crystal  system  method  remark  log10 of the uptake rate on Ir(111) over that on SiO2 (150 °C)  log10 of the uptake rate on Ir(111) over that on SiO2 (250 °C)  log10 of the uptake rate on Ir(111) over that on SiO2 (350 °C)
bare Ir(111) vs. a-SiO₂ (4.1 OH/nm²)  initial uptake of HfCl4 with no inhibitor, 10 Pa precursor partial pressure  transition-state theory on r2SCAN+rVV10 (no better than guessing on published processes)  this method missed its lab check on sticking probabilities; first steps on ideal surfaces, not a film's selectivity; one patch of a glass that a learned potential made; the slab has a lower form; this approach missed its lab check on selectivity; uptake on Ir(111) may be too high  0.0  0.0  0.0